Fe2(TeO3)3 (space group Pnma)
functional: r2SCAN+U
me* along b: 1.9 m₀
effective electron mass in the a direction: 16 m₀
conduction-band effective mass along c: 44 m₀

NaMn₂CrF₈ (space group No. 65)
functional: r2SCAN+U
me* along b: 1.1 m₀
effective electron mass in the a direction: 4.3 m₀
conduction-band effective mass along c: 10 m₀

Fr₂SiP₂ (space group No. 72)
functional: r2SCAN+rVV10
conduction-band effective mass along c: 0.35 m₀
effective electron mass in the a direction: 0.53 m₀
me* along b: 0.79 m₀

α-quartz GeO₂ (space group No. 152)
functional: r2SCAN meta-GGA
in-plane electron effective mass m*ab: 0.44 m₀
conduction-band effective mass along c: 0.40 m₀

SrZrO2S (space group P4mm)
functional: r2SCAN meta-GGA
in-plane electron effective mass m*ab: 1.9 m₀
conduction-band effective mass along c: 0.23 m₀

C₅H₆NO₃P (space group No. 33)
functional: r2SCAN+rVV10
effective electron mass in the a direction: 2.3 m₀
conduction-band effective mass along c: 3.3 m₀
me* along b: 7.9 m₀

C₆H₄O₂NI (space group No. 4)
functional: r2SCAN+rVV10
me* along b: 1.6 m₀
effective electron mass in the a direction: 4.6 m₀

K₃TlI₄ (space group No. 139)
functional: r2SCAN+rVV10
in-plane electron effective mass m*ab: 0.31 m₀
conduction-band effective mass along c: 1.8 m₀